rhombohedral NiTiO3(0001)/rhombohedral GeSb2Te4(0001) junction by r2SCAN+rVV10 -> interfacial work of separation 0.51 J m⁻², shortest interatomic distance across the interface 2.88 Å, interfacial dipole 0.39 eV
Pmn21 Cu2ZnSiS4(110) on P42/mnm NiF2(100) by r2SCAN+rVV10 -> interfacial work of separation 0.32 J m⁻², shortest interatomic distance across the interface 2.72 Å, interfacial dipole -0.72 eV
tetragonal W2B(101)/cubic ZnS(110) junction by r2SCAN+rVV10 (remark: this method failed a lab check: work of separation) -> interfacial work of separation 2.20 J m⁻²
interface between Ca(111) and B-terminated Ta2B(001) by r2SCAN+rVV10 -> interfacial work of separation 2.47 J m⁻², adhesion work (no more than twice the surface energy of the metal) 1.12 J m⁻², equilibrium wetting angle θeq 0 °, interlayer distance at the interface 2.14 Å
hexagonal VB2(10-12)/monoclinic TaSe3(001) junction by r2SCAN+rVV10 -> interfacial work of separation 1.84 J m⁻², shortest interatomic distance across the interface 2.10 Å, Φ(VB2) − Φ(TaSe3) -1.73 eV
tetragonal CuAl2(110)/tetragonal Rb2HgO2(001) junction by r2SCAN+rVV10 (remark: this method failed a lab check: work of separation) -> interfacial work of separation 0.79 J m⁻²
zinc-blende ZnTe(110)/rhombohedral GeTe(11-20) junction by r2SCAN+rVV10 -> interfacial work of separation 0.67 J m⁻², shortest interatomic distance across the interface 2.68 Å, interfacial dipole -0.01 eV
Pm-3m TiRu(100) on F-43m CdTe(100) by r2SCAN+rVV10 (remark: this method failed a lab check: work of separation) -> interfacial work of separation 2.46 J m⁻²
C49 ZrSi2(010)/monoclinic HfO2(10-1) junction by r2SCAN+rVV10 (remark: this method failed a lab check: work of separation) -> interfacial work of separation 1.48 J m⁻²
interface between Ir(111) and anatase-type TiO2(101) by r2SCAN+rVV10 (remark: this method failed a lab check: a work of adhesion's change between two substrates) -> interfacial work of separation 0.95 J m⁻², adhesion work (no more than twice the surface energy of the metal) 0.95 J m⁻², equilibrium wetting angle θeq 132 °
kagome CoSn(0001)/rhombohedral ZnTiO3(0001) junction by r2SCAN+rVV10 (remark: this method failed a lab check: work of separation) -> interfacial work of separation 1.37 J m⁻²
monoclinic Nb2O5(100)/orthorhombic InGaN2(010) [wurtzite (10-10)] junction by r2SCAN+rVV10 -> interfacial work of separation 1.28 J m⁻², shortest interatomic distance across the interface 2.11 Å, interfacial dipole 1.21 eV
orthorhombic ScSi(010)/cubic CdTe(110) junction by r2SCAN+rVV10 (remark: this method failed a lab check: work of separation) -> interfacial work of separation 0.86 J m⁻²
Pm-3m ZrIr3(110) on I-42d CuGaS2(101) by r2SCAN+rVV10 (remark: this method failed a lab check: work of separation) -> interfacial work of separation 2.33 J m⁻²
tetragonal Zr5Te4(110)/cubic LuS(100) junction by r2SCAN+rVV10 -> interfacial work of separation 1.28 J m⁻², shortest interatomic distance across the interface 2.69 Å, Φ(Zr5Te4) − Φ(LuS) 1.15 eV
cubic MgAu(110)/cubic Y2O3(110) junction by r2SCAN+rVV10 (remark: this method failed a lab check: work of separation) -> interfacial work of separation 1.16 J m⁻²
rhombohedral RbLuO2(10-14)/monoclinic MgGeO3(11-1) junction by r2SCAN+rVV10 -> interfacial work of separation 1.78 J m⁻², shortest interatomic distance across the interface 1.79 Å, interfacial dipole -3.31 eV
cubic PbS(100)/β-Lu2Si2O7(110) junction by r2SCAN+rVV10 -> interfacial work of separation 0.58 J m⁻², shortest interatomic distance across the interface 2.41 Å, interfacial dipole -0.80 eV
interface between CuZn(110) and ZnO(10−10) by r2SCAN+rVV10 (remark: this method failed a lab check: a work of adhesion's change between two substrates) -> interfacial work of separation 1.42 J m⁻², adhesion work (no more than twice the surface energy of the metal) 1.42 J m⁻², equilibrium wetting angle θeq 97 °
Pm-3m MgPd(110) on Pbca PdS2(001) by r2SCAN+rVV10 (remark: this method failed a lab check: work of separation) -> interfacial work of separation 0.99 J m⁻²
P42/mnm IrO2(101) on P63mc BeO(10-10) by r2SCAN+rVV10 (remark: this method failed a lab check: work of separation) -> interfacial work of separation 2.09 J m⁻²
cubic LuPd(110)/trigonal Sb2Te(0001) junction by r2SCAN+rVV10 -> interfacial work of separation 1.39 J m⁻², shortest interatomic distance across the interface 2.56 Å, Φ(LuPd) − Φ(Sb2Te) -0.85 eV
CsCl-type TbZn(110)/cubic La2Hf2O7(110) junction by r2SCAN+rVV10 (remark: this method failed a lab check: work of separation) -> interfacial work of separation 1.00 J m⁻²
interface between AgMg(110) and Mo-terminated Mo3Si(110) by r2SCAN+rVV10 -> interfacial work of separation 2.93 J m⁻², adhesion work (no more than twice the surface energy of the metal) 2.18 J m⁻², equilibrium wetting angle θeq 0 °, interlayer distance at the interface 1.83 Å
monoclinic TiO(001)/rhombohedral Al6Ge5(11-20) junction by r2SCAN+rVV10 (remark: this method failed a lab check: work of separation) -> interfacial work of separation 2.21 J m⁻²
c-BN(110)/zircon-type HfSiO4(110) junction by r2SCAN+rVV10 -> interfacial work of separation 1.21 J m⁻², shortest interatomic distance across the interface 1.52 Å, interfacial dipole 1.47 eV
P63/mmc Zr3Al3C5(0001) on Pm-3m TmIn3(111) by r2SCAN+rVV10 -> interfacial work of separation 2.21 J m⁻², shortest interatomic distance across the interface 3.04 Å, Φ(Zr3Al3C5) − Φ(TmIn3) -0.52 eV
cubic Ba2MgWO6(110)/tetragonal Si3Ge(112) [diamond structure (110)] junction by r2SCAN+rVV10 -> interfacial work of separation 1.59 J m⁻², shortest interatomic distance across the interface 1.75 Å, interfacial dipole -2.01 eV
interface between Mo(110) and N-terminated ε-TaN-type TaN(11−21) by r2SCAN+rVV10 -> interfacial work of separation 3.82 J m⁻², adhesion work (no more than twice the surface energy of the metal) 3.82 J m⁻², equilibrium wetting angle θeq 82 °, interlayer distance at the interface 1.07 Å
bcc Nb(110)/cubic Gd2O3(110) junction by r2SCAN+rVV10 (remark: this method failed a lab check: work of separation) -> interfacial work of separation 1.56 J m⁻²
rock-salt CdO(100)/InSe(0001) (P-6m2) junction by r2SCAN+rVV10 -> interfacial work of separation 0.49 J m⁻², shortest interatomic distance across the interface 2.93 Å, interfacial dipole 0.25 eV
tetragonal MnAl(001)/chalcopyrite ZnSnSb2(100) junction by r2SCAN+rVV10 (remark: this method failed a lab check: work of separation) -> interfacial work of separation 1.78 J m⁻²